With ωB97M-V/C-PCM//B3LYP-D4, we obtain for the hydrolysis of the Ge–O bond of GeH3-OH in aqueous solution (3 further explicit waters, in pure water, associative path) (remark: this method missed its lab check) a ΔGRC relative to isolated reactants (T = 25 °C) of 11.9 kJ mol⁻¹, a Gibbs energy of the addition intermediate at 25 °C measured from the isolated reactants of 102.7 kJ mol⁻¹, a relative Gibbs energy of TS2 at 25 °C (Ge-O cleavage and 2 H transfers, separated reactants set to zero) of 101.6 kJ mol⁻¹ and a product-complex free energy at 25 °C, referenced to the free reactants of 10.1 kJ mol⁻¹.
With HSE, we obtain for a defect pair of a magnesium atom occupying a gallium lattice site and an iron atom occupying a gallium lattice site in beta-Ga2O3 (charge +1, spin 3/2, on the Ga site with 6 O at a mean 2.00 Å and the Ga site with 6 O at a mean 2.00 Å, about C1 symmetry, nucleus: Ga with 6 O at 1.92 to 2.12 Å, 3.09 Å from the atom with the most spin) (remark: the ground state is unsure) a ⁶⁹Ga quadrupolar coupling constant CQ of 17.9 MHz, an electric field gradient asymmetry parameter of 0.73, a Voronoi atomic spin population ρ of 0.003 electrons, an integrated s spin density inside the atomic PAW sphere of 0.001 electrons and a p contribution to the site's PAW-sphere spin magnetisation of 0.002 electrons.
Calculations on interstitial vanadium diffusion in cubic BN (F-43m) (path: the lowest for long-range travel, charge +2) with r²SCAN (remark: a change of spin could lower the barrier; a rival form or path lies close; not checked against measurements) yield an activation volume for migration (positive when the barrier increases with pressure) of -1.6 Å3, a rate of change of the diffusion barrier with equibiaxial tensile strain in the (001) plane, lowest value over orientations of 53 meV/%, a rate of change of the diffusion barrier with equibiaxial tensile strain in the (001) plane, highest value over orientations of 64 meV/%, a minimum strain derivative of the migration barrier over orientations, uniaxial stress along [110] (tensile strain positive) of -39 meV/% and a largest (most positive) strain coefficient of the migration energy among orientations, under uniaxial tension along [110] of 92 meV/%.
Calculations on zinc blende Al0.75Sc0.25N with Zn on 8.33% of the cation sites and Zr on 8.33% of the cation sites (stress-free, one quasi-random Al28Sc12Zr4Zn4N48 cell) with r²SCAN (remark: not checked against measurements) yield a relative energy (wurtzite phase = 0) of 102.3 meV per formula unit.
Calculations on the gas-phase abstraction Hf(N(CH3)2)3Cp + H → Hf(CH3NCH2)(N(CH3)2)2Cp + H2 with ωB97X-D3(BJ) yield an entropy change of the reaction at 298 K and 1 bar of 9.9 J/(mol K) and a ZPE correction to ΔH_rxn of -6.7 kJ mol⁻¹.
Calculations on the homogeneous gas-phase protolytic reaction between MoBr4 and HCOOH producing Mo(HCOO)Br3 and HBr with transition-state theory with Eckart tunneling on ωB97M-V//ωB97X-D3(BJ) (remark: this method missed its lab check on rates) yield a high-pressure-limit log₁₀(reaction efficiency per collision) at 100 °C of -8.6, a high-pressure-limit log₁₀(reaction efficiency per collision) at 200 °C of -7.7, a high-pressure-limit log₁₀(reaction efficiency per collision) at 300 °C of -7.0 and a high-pressure-limit log₁₀(reaction efficiency per collision) at 400 °C of -6.5.
With ωB97M-V//ωB97X-D3(BJ), we obtain for the gas-phase dissociation Y(OH)(OEt)2⁻ → Y(OH)(OEt)⁻ + OEt (remark: not checked against measurements; a structure keeps a stray imaginary mode) a fragmentation energy at 0 K of 4.28 eV.
With r²SCAN, we obtain for P on N's site next to a vacancy of N in wurtzite GaN (P63mc) (net spin 0 μB at charge +3 and 1 μB at charge +2) (remark: one charge is never the lowest (negative U); one charge would lose its carrier to a band; such values missed their lab check) an emission linewidth at 0 K for electron capture by the +3 charge state of 0.39 eV.